Simulation summary

[MACE-MPA-0 (machine-learned potential)] BaCu in No. 166, neutral copper vacancy defect (VCu), 28-atom cell, Ba-rich: formation energy = 0.3 eV
[HSE] HfNTi in No. 156: computed electronic band gap = 0.0 eV
[PET-OMat-S (machine-learned potential)] Mg3PdAu in Cmcm: bulk modulus B_0 = 68 GPa
[OFR2] Sr2AlGeAs in P21/m (remark: doubtful: it includes the strain energy of another functional's geometry): ΔE_f = -0.8 eV per atom
[GGA-PBEsol] Al5As2Sb3 in No. 8 (remark: doubtful): direction-averaged hole mass m_h (harmonic mean) = 0.198 m₀
[HISS] Mo2ReSSe5 in Cm, sheet, 1 layer (remark: doubtful: the average over energy may be far from the value at the Fermi level itself, and can even change the other way): DOS within ~0.2 eV of E_F = 0.526 states/eV per atom
[MS0] C6NbZr5 in No. 12, neutral boron at an interstitial site (B_i), 36-atom cell: DOS within ~0.4 eV of E_F = 0.210 states/eV per atom
[HSE06+D3] BiSb5Se9 in P31m: alloy formation enthalpy from the P-3m1 parent compounds Bi2Se3 and Sb2Se3 = -1.162 meV per atom
[r²SCAN] Ti3InAl2 in P4/mmm, (110) surface, 4.0 Å film: DOS within ~0.2 eV of E_F = 2.001 states/eV per atom
[r²SCAN] GaNiV4(100) in No. 65, 7.8 Å film: surface formation energy = 2.5 J m⁻²
[HSE] Ag3AuIn2Ni6 in No. 156, neutral gold-on-indium antisite (AuIn) (13-fold site), 36-atom cell: DOS within ~0.4 eV of E_F = 0.497 states/eV per atom
[HSE] Hf2Ti4In2C in I4/mmm, neutral Hf interstitial, 36-atom cell: DOS within ~0.4 eV of E_F = 0.579 states/eV per atom
[PET-OMat-S (machine-learned potential)] O9Pb3Sn2Ti in No. 156, indium on the lead site (InPb) (site 3 of 3), 1 in 6: substitution energy = 1.1 eV
[GGA-PBEsol] KLaSSe(11-20) in No. 160, 6.5 Å film: E_vac − E_CBM = 2.4 eV
[GGA-PBEsol] Cd3HgSSe3 in No. 38: bulk modulus B_0 = 55 GPa
[HSE] Mg2ZrTiN4 in P2/m: computed width of the largest electronic gap close to E_F = 1.559 eV, computed E_LUMO − E_HOMO = 1.559 eV